Computed values

When copper incorporated on the magnesium sublattice (Cu$_{\mathrm{Mg}}$) in Mg$_3$RhPd$_2$Ga$_3$ (P$\bar{6}$2m, hexagonal) (substitution level 1/9) is calculated with DFT (LDA), the DOS near E$_F$ (about ±0.4 eV) is 0.413 states/eV per atom.

We ran OFR2 on Nb substituting for Mo in V2MoCr (Fm-3m) (1 in 8) and found that its DOS near E$_F$ (about ±0.4 eV) is 1.082 states/eV per atom.

We ran DFT (LDA) on ordered Sr$_{0.5}$Ca$_{0.5}$Si$_2$ (I$\bar{4}$m2, tetragonal) and found that its DOS near E$_F$ (about ±0.4 eV) is 0.292 states/eV per atom.

We ran DFT-HSE06 on sulfur incorporated on the tellurium sublattice (S$_{\mathrm{Te}}$) in TiCu$_3$Te$_3$Se (R3m, rhombohedral) (substitution level 1/12) (remark: doubtful: the cells may differ in a second way, such as a distortion that only some of them made, so their differences needn't come from the stated change) and found that its DOS near E$_F$ (about ±0.4 eV) is 0.379 states/eV per atom.

When Ti$_5$Te$_4$ (I4/m, tetragonal) is calculated with DFT (LDA), the DOS near E$_F$ (about ±0.4 eV) is 0.829 states/eV per atom.

We ran vdW-DF-cx on a neutral vacancy on the titanium sublattice (V$_{\mathrm{Ti}}$) (next to 6 Si, 2 Ti and 4 W) in W$_2$TiMoSi$_4$ (Pmm2, orthorhombic) (32 atoms per supercell) and found that its DOS near E$_F$ (about ±0.4 eV) is 0.491 states/eV per atom.

When PdNi$_5$Te$_4$Se$_4$ (Imm2, orthorhombic) is calculated with DFT-HSE06, the DOS near E$_F$ (about ±0.4 eV) is 0.427 states/eV per atom.

When niobium incorporated on the zirconium sublattice (Nb$_{\mathrm{Zr}}$) (16-fold site) in ZrCuAl$_2$ (C2/m, monoclinic) (substitution level 1/9) is calculated with DFT-r2SCAN, the DOS near E$_F$ (about ±0.4 eV) is 0.278 states/eV per atom.